DFT results

Formula	Space group	Case	Functional	Remark	Result
CdHg2Te3	Pmm2	point defect I_Te (site 2 of 4), 1 in every 12 substituted	DFT-LDA	doubtful: it includes the strain energy of another functional's geometry	ΔE_sub -0.10 eV
ZrGe3S2Se6	P1	-	DFT-LDA	-	computed VBM–CBM gap 0.00 eV